1. C (space group Fd-3m), Se on C's site, charge +1, 1 unpaired electron, no free-carrier scattering, 1e20 defects/cm³: r2SCAN + T-matrix and Boltzmann transport (remark: this method missed its lab check on dopants that give free carriers; leaves out scattering by the defect's spin or reorientation) average rate of phonon scattering by defects at 4 THz 6.8 ns⁻¹, average rate of phonon scattering by defects at 6 THz 210 ns⁻¹, average rate of phonon scattering by defects at 8 THz 540 ns⁻¹, average rate of phonon scattering by defects at 12 THz 260 ns⁻¹, average rate of phonon scattering by defects at 16 THz 170 ns⁻¹, average rate of phonon scattering by defects at 24 THz 130 ns⁻¹
2. zinc-blende BP (space group F-43m), Cr on B's site, charge -1, no free-carrier scattering, 1e20 defects/cm³: HSE06 (partly with r2SCAN force constants) + T-matrix and Boltzmann transport (remark: the same calculation in r2SCAN missed its lab check on dopants that give free carriers; from a small supercell, whose images affect the defect strongly) average rate of phonon scattering by defects at 1.5 THz 0.16 ns⁻¹, average rate of phonon scattering by defects at 2 THz 0.53 ns⁻¹, average rate of phonon scattering by defects at 3 THz 3.5 ns⁻¹, average rate of phonon scattering by defects at 4 THz 21 ns⁻¹, average rate of phonon scattering by defects at 6 THz 210 ns⁻¹, average rate of phonon scattering by defects at 8 THz 170 ns⁻¹
3. zinc-blende GeSi, tungsten-for-germanium substitution, modeled as ordered, q = -2 defects at 1E20/cm³, no phonon scattering by electrons or holes: r2SCAN + T-matrix and Boltzmann transport (remark: this method missed its lab check on dopants that give free carriers; the real, disordered material conducts heat much less well) average rate of phonon scattering by defects at 0.5 THz 0.042 ns⁻¹, average rate of phonon scattering by defects at 1 THz 0.78 ns⁻¹, average rate of phonon scattering by defects at 1.5 THz 5.8 ns⁻¹, average rate of phonon scattering by defects at 2 THz 56 ns⁻¹, average rate of phonon scattering by defects at 3 THz 120 ns⁻¹, average rate of phonon scattering by defects at 4 THz 66 ns⁻¹
4. beta-Si3N4, platinum interstitial defect, neutral, defect concentration 1 × 10²⁰ cm⁻³: PBEsol (partly with r2SCAN force constants) + T-matrix and Boltzmann transport (remark: the same calculation in r2SCAN missed its lab check; the change in the bonds probably reaches beyond the atoms calculated; this method makes the pure crystal's conductivity far too high) average rate of phonon scattering by defects at 2 THz 110 ns⁻¹, average rate of phonon scattering by defects at 3 THz 17 ns⁻¹, average rate of phonon scattering by defects at 4 THz 17 ns⁻¹, average rate of phonon scattering by defects at 6 THz 64 ns⁻¹, average rate of phonon scattering by defects at 8 THz 99 ns⁻¹, average rate of phonon scattering by defects at 12 THz 85 ns⁻¹